First-principles data

Hf$_6$ON$_2$ [P$\bar{3}$1m], (11$\bar{2}$1) surface plane
functional: r²SCAN
work function: 3.85 eV

Cu$_2$YSi$_2$ [P4/nmm], (101) surface plane
functional: r²SCAN
work function: 3.29 eV

Ge$_2$AsTe$_6$ [C2/c], (20$\bar{1}$) surface plane
functional: r2SCAN+rVV10
work function: 5.00 eV

Y$_3$RbS$_4$ [R$\bar{3}$m], (0001) surface plane
functional: r²SCAN
work function: 2.04 eV

DyFe₅B₂(013) [Immm]
functional: r²SCAN
work function: 3.79 eV

ThIr2Si2 [P4/nmm], (112) surface
functional: r²SCAN
work function: 4.06 eV

TbMn₄Si₂(130) [Cmmm]
functional: r²SCAN
work function: 3.97 eV

Pt$_2$Ge$_3$ [Pnma], (210) surface plane
functional: r²SCAN
work function: 4.70 eV

Ta4SiB [P4/mcc], (211) surface
functional: r²SCAN
work function: 4.40 eV

Gd5Te7 [P-1], (1-10) surface
functional: r²SCAN
work function: 3.94 eV

Sc$_2$Si [Pnma], (013) surface plane
functional: r2SCAN+rVV10
work function: 3.59 eV

WThB$_4$ [Cmmm], (221) surface plane
functional: r²SCAN
work function: 3.68 eV